Simulation summary

hybrid DFT (HSE06) gives Hf2Nb2Al3 intermetallic (space group P6/mmm) a calculated band gap of 0.00 eV.

DFT-LDA gives BaCaGa intermetallic (space group I4mm) a calculated band gap of 0.00 eV.